Computed values

PBEsol predicts that La6GdSe8 (Fm-3m) (-3.6% biaxial strain in the (001) plane) has a computed Eg of 0.00 eV. HSE06+D3 gives C4H12Br6O4Ta2 (P-1) (-4.5% biaxial strain in the (001) plane, other dimensions held) a computed Eg of 3.60 eV.